polar orthorhombic (Pca21) HfO2 with Sm on 6.25% of the cation sites and compensating vacancies on 1.56% of the O sites, stress-free, one quasi-random Hf30Sm2O63 cell by r2SCAN (remark: not checked against measurements) -> Hill-averaged bulk modulus 208 GPa, G_VRH 106 GPa
adsorbate-free Si(001)-(2×1), reaction GeH4(g) → GeH3* + H* (dissociative adsorption) at the two atoms of one dimer (bare Ge and bare Ge), 2.36 nm² cell by r2SCAN+rVV10 -> ZPE correction to the activation barrier, relative to the adsorbed state -0.05 eV, zero-point correction to ETS, with the separated reactants as the zero of energy -0.02 eV, ZPE correction to the adsorption energy of the unreacted adsorbed state 0.03 eV, ΔE_ZPE of the product state, referenced to the separated reactants 0.04 eV
a-In–Ga–Zn–O with cation ratio In:Ga:Zn = 1:4:1, Ga atom (bonded to 6 O; 2.51 Å from the defect) at interstitial H (charge +1; as a hydroxyl; nearest metals Ga at 2.4 Å, Ga at 2.5 Å, Ga at 2.6 Å, Ga at 2.6 Å and In at 2.7 Å) by HSE06 on r2SCAN geometries (remark: such values missed their lab check; a learned potential made the glass) -> ⁷¹Ga QCC (C_Q) -12.5 MHz
low quartz (silica), Sn–F defect pair (Sn_Si–F_O), charge +1, atom: F with 1 Si at 1.61 Å, part of the defect by HSE06 ΔSCF on r2SCAN geometries (remark: such values missed their lab check, which had only other elements) -> F 1s binding energy minus that of fluorine substituting for oxygen in charge state +1 -2.71 eV
wurtzite GaN (space group P63mc), Fe on Ga's site next to a vacancy of N, charge +1, spin 5/2, about Cs symmetry, nucleus: Ga with 3 N at 1.92 Å, 3.23 Å from the atom with the most spin by r2SCAN on HSE06 geometries -> CQ(⁶⁹Ga) 56.6 MHz, spin density integrated over the atom's Voronoi cell 0.039 electrons
antipolar o-HfO2 (Pbca) with 3.12% Mg cation substitution compensated by 1.56% vacancies on the O sublattice, stress-free, one quasi-random Hf31MgO63 cell by r2SCAN (remark: not checked against measurements) -> total energy difference with respect to the polar Pca2_1 polymorph -12.8 meV per formula unit
a-In–Ga–Zn–O with cation ratio In:Ga:Zn = 1:3:6, O atom (bonded to 1 In, 1 Ga and 2 Zn; 3.00 Å from the defect) at an O vacancy (charge 0; the missing O was bonded to 1 Ga and 2 Zn; nearest metals Ga at 1.5 Å, Zn at 1.6 Å, Zn at 2.6 Å, Ga at 2.9 Å and Zn at 3.7 Å) by LAK on r2SCAN geometries (remark: such values missed their lab check; a learned potential made the glass; includes a lasting rearrangement of the glass) -> ¹⁷O quadrupolar coupling constant C_Q 4.19 MHz
Al(CH2CHCH2)Cl2/IrAl(110) with mixed Al/Ir termination by detailed balance with unit sticking on optB88-vdW//rev-vdW-DF2 (remark: the same calculation in rev-vdW-DF2 missed its lab check on binding energies) -> desorption rate constant at 200 °C, log10(k/s⁻¹) -9.4, desorption rate constant at 300 °C, log10(k/s⁻¹) -4.4, desorption rate constant at 400 °C, log10(k/s⁻¹) -0.9
layered Ruddlesden-Popper perovskite Ba3Hf2O7, stress-free, space group I4/mmm, the ideal Ruddlesden-Popper cell's axes a ≤ b by r2SCAN+rVV10 -> unit-cell dimension a 4.161 Å, length of lattice vector b 4.161 Å, cell parameter along the c axis 21.738 Å, volume per formula unit 188.14 Å^3
gas-phase dissociative electron attachment e⁻ + Ti(NEtMe) → Ti + NEtMe⁻ by ωB97M-V//ωB97X-D3(BJ) (remark: not checked against measurements; a ground state's spin is unsure) -> thermochemical reaction threshold ΔE(0 K) 2.09 eV
Si (space group Fd-3m), ordered alloy with Al on 1 of 16 Si sites, neutral Si15Al cell of symmetry F-43m, in tension along [111], other stresses relaxed by HSE06 on r2SCAN geometries (remark: on a coarse k-mesh that may miss the band edges) -> bandgap between the highest occupied and lowest unoccupied states at the maximum of the r2SCAN stress–strain curve (zero if the guest species contributes free carriers) 0.00 eV
reaction cymene* + O* → cyclo[C(CH(CH2)(CH3))CHCHC(CH3)CHCH]* + OH* on Ru(10-15), cymene: p-cymene by RPBE//rev-vdW-DF2 (remark: not checked against measurements) -> ΔE of reaction with adsorbates at infinite separation -0.08 eV
amorphous ternary oxide containing indium and zinc in a mole ratio of 1 to 3, O atom (bonded to 1 In and 4 Zn; 3.90 Å from the defect) at interstitial H (charge +1; as a hydroxyl; nearest metals Zn at 2.3 Å, Zn at 2.4 Å, Zn at 2.4 Å, Zn at 2.6 Å and Zn at 2.6 Å) by r2SCAN (remark: such values missed their lab check; a learned potential made the glass) -> ¹⁷O quadrupolar coupling constant C_Q -2.01 MHz, EFG tensor asymmetry 0.43
a free-standing (100) film of 8 cation layers cut from tetragonal (P42/nmc) Hf0.5Zr0.5O2, indexed on a 3.6 × 3.6 × 5.2 Å cell, Hf and Zr in alternate planes, with 1 H2O taken up on each face per 37 Å² cell by LDA on r2SCAN+rVV10 geometries (remark: the same calculation in r2SCAN+rVV10 missed its lab check; it may have no barrier to the lower form; rough, as the bare film leaves this phase; only metastable) -> reaction energy per H2O taken up by the bare film (negative if exothermic) -1.704 eV
gas-phase dissociative ionization e⁻ + Al(tBu)3 → Al(tBu)2 + tBu⁺ + 2 e⁻ by PBE0-D3(BJ)//ωB97X-D3(BJ) (remark: not checked against measurements) -> thermochemical reaction threshold ΔE(0 K) 9.34 eV
AlCl3 surface species on an Al3Ta(110) slab with aluminum termination by RPBE//rev-vdW-DF2 (remark: the same calculation in rev-vdW-DF2 missed its lab check) -> adsorption energy E_ads (negative = bound) -1.45 eV, formation energy (reference species: Al(s), HCl(g), H2(g)) -4.34 eV